{"compound": "wurtzite AlN containing 16.7 at.% lutetium relative to total cations", "system": "ε = +3% (biaxial), (0001) film, Al40Lu8N48 SQS supercell, collective wurtzite-to-wurtzite inversion via the layered-hexagonal geometry", "method": "r²SCAN+rVV10", "remark": "this method missed its lab check; real films switch at far lower fields", "intrinsic switching field from the maximum slope of the energy path, forward [MV/cm]": 20.6, "backward intrinsic coercive field (maximum-slope estimate from the switching path) [MV/cm]": 20.6}
{"compound": "interstitial H near the interface of Hf0.5Zr0.5O2/SiO2 on Si(001)", "system": "1.5 Å into the amorphous Hf0.5Zr0.5O2 from interface 3, the second interface of SiO2 with Hf0.5Zr0.5O2, bonded to 1 O at charge +1, bonded to 1 Hf at charge -1", "method": "hybrid DFT (HSE06)", "remark": "one site in one model; this method missed its lab check", "U_eff (q = 0) [eV]": -2.87}
{"compound": "HF-adsorbed a-InGaZnO4 (12.0 HF/nm², initially bare surface)", "system": "removal of one surface atom as H2O(g), 1.16 nm² supercell", "method": "rev-vdW-DF2//r²SCAN+rVV10", "remark": "not checked against measurements; a rebuilt layer, which a real surface needn't reach; an upper bound; one patch of a glass that a learned potential made", "energy cost of removal at the easiest site found, with any ligands abstracted from the surface [eV]": 1.01}
{"compound": "a-GaZnO (Ga:Zn = 1:2)", "system": "O atom (bonded to 1 Ga and 3 Zn; 3.62 Å from the defect) at an O vacancy (charge +2; the missing O was bonded to 4 Zn; nearest metals Zn at 2.2 Å, Zn at 2.6 Å, Zn at 3.0 Å, Ga at 3.1 Å and Zn at 3.2 Å)", "method": "DFT (r2SCAN)", "remark": "not checked against measurements; a learned potential made the glass; without the cell's charged background, about 0.2 eV higher per unit of positive charge; with the core hole its sign may differ", "O 1s BE shift (initial state only) vs. mean O BE of the defect-free film [eV]": 0.65, "initial-state ΔBE(O 1s) vs. the same atom without the defect [eV]": -0.02}
{"compound": "gaseous W(CO)5⁺", "system": "cation of: pentacarbonyltungsten", "method": "ωB97M-V//ωB97X-D3(BJ)", "ground-state 2S + 1 value": 2}
{"compound": "HfZrO4", "space_group": "Pc, monoclinic", "system": "vacant hafnium site, polar orthorhombic phase, Hf and Zr in alternate (001) planes, charge -3, spin 1/2, about C1 symmetry, nucleus: O with 1 Hf at 2.11 Å, 1 Zr at 2.14 Å and 1 O at 2.20 Å, with the most spin", "method": "hybrid DFT (HSE06)", "remark": "this charge is never the stable one", "p-orbital spin population in the atom's PAW sphere [electrons]": 0.664}
{"compound": "a-InZnO (In:Zn = 1:1)", "system": "O atom (bonded to 3 In and 1 Zn; 2.63 Å from the defect) at an O vacancy holding two H (charge +2; as one H on metal and a hydroxyl; the missing O was bonded to 4 In; nearest metals In at 1.9 Å, In at 2.2 Å, In at 2.3 Å, In at 2.3 Å and Zn at 3.5 Å)", "method": "HSE06 on r²SCAN geometries", "remark": "such values missed their lab check; a learned potential made the glass; the sign means little, as η is near 1", "¹⁷O quadrupole coupling constant (C_Q) [MHz]": -1.37}
{"compound": "C2* → 2 C* on the Mo(321) surface", "method": "RPBE//rev-vdW-DF2", "transition-state energy relative to the adsorbed reactant [eV]": 1.64}
{"compound": "HCl/monoclinic ZrO2(001) adsorption system, bare surface", "system": "coverage 0.93 per nm², reacted: split into Cl (on Zr) and H (on O), 1 Cl-H bond opened", "method": "r²SCAN+rVV10", "remark": "the surface is metastable, as it has a lower form", "E_ads,nl (nonlocal dispersion part of the adsorption energy) [eV]": -0.19}
{"compound": "free-standing (100) slab of tetragonal (P42/nmc) HfO2 with 8 cation layers", "system": "each surface loses 3 O per 37 Å² cell and gains 2 F per O lost, hkl referred to a 3.6 × 3.6 × 5.2 Å cell", "method": "PBEsol on r²SCAN+rVV10 geometries", "remark": "not checked against measurements; it may have no barrier to the lower form; only metastable", "surface energy σ (mean of both faces, relative to the crystal and free HF and H2O at 0 K) [J/m^2]": -0.73, "E_form referenced to monoclinic P21/c bulk and free molecular HF and H2O at 0 K [meV per cation]": -74.9, "size of the vacuum-level shift from one face to the other [eV]": 0.16}
{"compound": "amorphous In-Ga-Zn-O (In:Ga:Zn = 4:1:1)", "system": "Ga atom (neighbours O at 1.83, 1.84, 1.84 and 1.89 Å; nearest metal Zn at 2.98 Å; 2.34 Å from the defect) at interstitial H (charge 0; as H on metal; nearest metals Zn at 1.8 Å, Zn at 2.3 Å, Zn at 2.3 Å, Ga at 2.3 Å and Ga at 2.5 Å)", "method": "HSE06 on r²SCAN geometries", "remark": "a learned potential made the glass; the structure isn't a minimum in HSE06; this form is never the stable one in HSE06", "integrated s spin density within the atom's PAW sphere [electrons]": -0.003, "p-orbital spin population in the atom's PAW sphere [electrons]": -0.004, "d contribution to the atomic spin moment inside the PAW sphere [electrons]": 0.003}
{"compound": "Si(110)–SiO2 interface", "system": "interstitial H (charge +1; 1.2 Å into the amorphous SiO2 from the interface; nearest its centre are H at 0.0 Å, O at 1.0 Å and Si at 2.3 Å) in a stack", "method": "PBEsol on HSE06 geometries", "remark": "atoms' shifts narrowly missed their lab check; one small model of the interface", "defect-induced initial-state ΔEB(O 1s) for one atom at a distance of 3.4 Å from the defect center [eV]": 0.90, "defect-induced initial-state ΔEB(Si 2p) for one atom at a distance of 3.7 Å from the defect center [eV]": 0.44}
{"compound": "interstitial hydrogen near the interface of a HfO2/SiO2 stack on Si0.75Ge0.25(001) strained to the Si lattice", "system": "1.6 Å into the amorphous SiO2 from interface 1, the upper (001) face of Si0.75Ge0.25 against SiO2, bonded to 1 O at charge +1, bonded to 1 Si at charge -1", "method": "DFT (r2SCAN)", "remark": "one site in one model; shallow levels aren't counted", "sole stable charge state within the Si0.75Ge0.25 band gap [e]": -1}
{"compound": "initially bare Si0.5Ge0.5(100), with buckled dimers (p(2×2)), after adsorbing 8.2 F per nm²", "system": "1.23 nm² supercell", "method": "r²SCAN+rVV10", "remark": "a rebuilt layer, which a real surface needn't reach; one random arrangement of the alloy; this method missed its lab check on level shifts", "valence band edge of the top half of the slab, referenced to the vacuum level [eV]": -6.15, "E_LUMO − E_vac for the upper half of the slab [eV]": -5.46}
{"compound": "IrAl", "space_group": "Pm-3m, cubic", "system": "isolated 1.91 nm thick (110) slab, number of atomic layers: 9, T: 300 K, transport axis: [001]", "method": "PBEsol + non-self-consistent spin-orbit coupling on rescaled r²SCAN geometries", "remark": "not checked against measurements", "width-normalized ballistic conductance at ΔEF = -0.2 eV [G₀/nm]": 13.6, "width-normalized ballistic conductance at ΔEF = -0.1 eV [G₀/nm]": 12.1, "width-normalized ballistic conductance at ΔEF = +0.1 eV [G₀/nm]": 11.4, "width-normalized ballistic conductance at ΔEF = +0.2 eV [G₀/nm]": 10.6}
{"compound": "gas-phase dissociative electron attachment e⁻ + V(vinyl)Cl3 → VCl3 + C2H3⁻", "method": "CCSD(T)//ωB97X-D3(BJ)", "remark": "not checked against measurements; some of this molecule's thresholds have a large triples correction", "thermochemical threshold at 0 K [eV]": 1.66}
{"compound": "amorphous In-Ga-Zn-O (In:Ga:Zn = 4:2:3)", "system": "O atom (neighbours Zn at 1.92 Å (which has 3 O), Ga at 2.10 Å (5 O), In at 2.10 Å (5 O), In at 2.58 Å (6 O); 3.3 Å from the defect) at an O vacancy (charge 0; the missing O was bonded to 1 In, 1 Ga and 1 Zn; nearest metals Ga at 1.5 Å, In at 1.7 Å, Zn at 2.3 Å, In at 3.2 Å and Zn at 3.4 Å)", "method": "DFT (r2SCAN)", "remark": "not checked against measurements; a learned potential made the glass; with the core hole its sign may differ", "O 1s BE shift (initial state only) vs. mean O BE of the defect-free film [eV]": 0.18, "initial-state ΔBE(O 1s) vs. the same atom without the defect [eV]": 0.39}
{"compound": "Si", "space_group": "Fd-3m, cubic", "system": "under [110] uniaxial compressive stress", "method": "HSE06 on r²SCAN geometries", "remark": "on a coarse k-mesh that may miss the band edges", "bandgap at the r2SCAN peak stress [eV]": 0.00}
{"compound": "cubic diamond (C)", "system": "molybdenum interstitial, neutral charge state", "method": "PBEsol (partly with r²SCAN force constants) + T-matrix and Boltzmann transport", "remark": "the same calculation in r2SCAN missed its lab check; rough, as it's largely extrapolated to long waves; from a small supercell, whose images affect the defect strongly", "κ_lat(300 K) at a defect concentration of 1×10²¹ cm⁻³ [W m-1 K-1]": 110}
{"compound": "amorphous Ga-Zn oxide (Ga:Zn = 1:1)", "system": "interstitial H (charge 0; as H on metal; nearest metals Zn at 1.7 Å, Zn at 2.0 Å, Ga at 3.0 Å, Ga at 3.1 Å and Ga at 3.1 Å)", "method": "HSE06 on r²SCAN geometries", "remark": "not checked against measurements; a learned potential made the glass; this form is never the stable one in HSE06", "second-moment width √M2 of the full In, Ga and H ESR hyperfine envelope [mT]": 16.4, "standard deviation of the complete electron paramagnetic resonance line shape from hyperfine coupling to all indium, gallium and hydrogen nuclei but the single largest contributor [mT]": 1.4, "normalized participation ratio of the spin density (~160-atom cell)": 0.039}
{"compound": "V_O defect in amorphous In-Zn oxide, In/Zn = 5/1", "system": "model 5 (174 atoms/cell)", "method": "r²SCAN + transition-state theory", "remark": "a learned potential made the glass; not checked against measurements; corrected for the glass's own relaxation", "log10 of the defect diffusion coefficient in cm²/s for charge state +2 at 100 °C": -15.6, "log10 of the defect diffusion coefficient in cm²/s for charge state +2 at 200 °C": -12.8, "log10 of the defect diffusion coefficient in cm²/s for charge state +2 at 300 °C": -10.9, "log10 of the defect diffusion coefficient in cm²/s for charge state +2 at 400 °C": -9.6}
{"compound": "WO3", "space_group": "P21/c", "system": "interstitial Si", "method": "hybrid DFT (HSE06)", "remark": "a further charge may be stable; a lower state may be missing; this method missed its lab check", "most positive thermodynamically stable charge state [e]": 4, "lowest charge state that is stable [e]": 0.00}
{"compound": "gas-phase reaction Ga(iPr)3 + HF → Ga(iPr)2F + C3H8", "method": "ωB97M-V//PBE0-D3(BJ)", "remark": "not checked against measurements; the barrier from the reactants' complex may be much higher", "enthalpy of activation at 298 K (one step, relative to separated reactants) [kJ mol⁻¹]": 8.9, "activation Gibbs energy ΔG‡ at 298 K and 1 bar for a single step, with separated reactants as the zero of energy [kJ mol⁻¹]": 51, "activation Gibbs energy ΔG‡ at 500 K and 1 bar for a single step, with separated reactants as the zero of energy [kJ mol⁻¹]": 79, "activation Gibbs energy ΔG‡ at 700 K and 1 bar for a single step, with separated reactants as the zero of energy [kJ mol⁻¹]": 108}
{"compound": "amorphous In-Ga oxide (In:Ga = 1:5)", "system": "Ga atom (with a share of the trapped electrons; neighbours O at 1.91, 1.92 and 1.96 Å; nearest metal Ga at 2.57 Å; 1.44 Å from the defect) at an O vacancy (charge 0; the missing O was bonded to 3 Ga; nearest metals Ga at 1.4 Å, Ga at 1.5 Å, Ga at 2.3 Å, Ga at 2.7 Å and Ga at 3.4 Å)", "method": "DFT (r2SCAN)", "remark": "a learned potential made the glass; includes a lasting rearrangement of the glass", "s-electron gain inside the atomic sphere vs. the same atom with no defect": 0.12}